Calculated properties

Formula & Space group & System & Theory & Shortest He-V interatomic distance [Å] & Shortest He-Si interatomic distance [Å] \\
\hline
VSi$_2$ & P6$_2$22 & He in an interstitial position, another low-energy site, He coordinated by 2 V and 2 Si, 1.50 Å from the closest ideal Si lattice site & r2SCAN & 1.71 & 1.99 \\